DFT results

Calculations on Zr on Hf's site next to a vacancy of O in HfO2 in Pca21 (charge -1, spin 1/2, on the O site with 4 Hf at a mean 2.18 Å, about C1 symmetry, nucleus: Hf with 7 O at 2.04 to 2.22 Å, 3.93 Å from the atom with the most spin) with HSE06 hybrid DFT (remark: hardly checked against measurements for such a metal; the electron may be partly the host's own; the orbital term is left out, and may be large; the isotropic part lacks core polarization) yield a Hf-177 isotropic HFCC of 8.69 MHz and a ¹⁷⁷Hf anisotropic hyperfine parameter b (A∥ = a + 2b) of 0.41 MHz.